- VMnFeCo [F-43m, no. 216]: SevenNet-l3i5 (machine-learned potential) softest optical mode frequency at q = 0 (negative if unstable) 124.6 1/cm
- CaHOAt [C2/m, no. 12]: DFT-PBEsol softest optical mode frequency at q = 0 (negative if unstable) 34.92 1/cm, one-third of the trace of the high-frequency dielectric tensor 4.215, polarization-averaged long-wavelength refractive index 2.053
- Cs2LiCrBr6 [P-3m1]: DFT-PBEsol softest optical mode frequency at q = 0 (negative if unstable) 37.18 1/cm
- Cu2HgSiSeTe3 [Cm, no. 8]: PET-OMat-S (machine-learned potential) softest optical mode frequency at q = 0 (negative if unstable) 31.02 1/cm
- TiRh2Al3 [P4/mmm, no. 123]: PET-OMAD-S (machine-learned potential) softest optical mode frequency at q = 0 (negative if unstable) 111.7 1/cm
- Ta8W [I4/mmm, no. 139]: EAM (force field) softest optical mode frequency at q = 0 (negative if unstable) 68.17 1/cm
- CsAsH [C2/m, no. 12]: PET-OMAD-S (machine-learned potential) softest optical mode frequency at q = 0 (negative if unstable) 45.15 1/cm
- WCo4Al [P-3m1, no. 164]: MACE-MPA-0 (machine-learned potential) softest optical mode frequency at q = 0 (negative if unstable) 62.94 1/cm
- BaAgF6 [R-3m, no. 166]: SevenNet-0 (machine-learned potential) softest optical mode frequency at q = 0 (negative if unstable) 42.84 1/cm
- RuRh2NiAl4 [P4mm]: SevenNet-0 (machine-learned potential) softest optical mode frequency at q = 0 (negative if unstable) 69.70 1/cm
- RhGaO4 [I4_1md, no. 109]: SevenNet-l3i5 (machine-learned potential) softest optical mode frequency at q = 0 (negative if unstable) 91.11 1/cm
- ZrSn3S7Se [Pm, no. 6]: MACE-MPA-0+D3(BJ) (machine-learned potential) softest optical mode frequency at q = 0 (negative if unstable) 41.18 1/cm
- Fe4Pt5Ni4 [I4/m, no. 87]: EAM (force field) softest optical mode frequency at q = 0 (negative if unstable) 58.72 1/cm
- CaIrGaAl [C2/m, no. 12]: DFT-PBEsol softest optical mode frequency at q = 0 (negative if unstable) 85.91 1/cm
- Fr2HCl [R-3m, no. 166]: DFT-PBEsol softest optical mode frequency at q = 0 (negative if unstable) 32.73 1/cm
- ZrNi2Si2 [P4/nmm]: DFT-PBEsol softest optical mode frequency at q = 0 (negative if unstable) 116.5 1/cm